| crystal | system | theory | Al-Sb Wiberg bond order (bond to the leaving group) | intrinsic atomic orbital charge on the central Al [e] | intrinsic atomic orbital charge on the leaving Sb [e] |
|---|---|---|---|---|---|
| 2nd TS of Al-Sb scission in AlSb wet etching (etchant H3PO4, water solvent, cluster model AlCl2(H2O)-SbH2) | 3 further explicit waters, etchant at 1 mol/L, a path on which the metal first binds the new group; at this point: Al-Sb breaks and 2 H transfers | ωB97M-V/SMD//B3LYP-D4 | 0.62 | 1.00 | 0.12 |